With WC, we obtain for gallium replacing zinc (site 5 of 5) in Mg2Zn5O7 in R3m (1 in 15) (remark: doubtful: it includes the strain energy of another functional's geometry) an energy of substitution of 0.11 eV.